{"compound": "CdAsP", "space_group": "P41212", "method": "HSE06", "calculated band-gap energy [eV]": 1.99}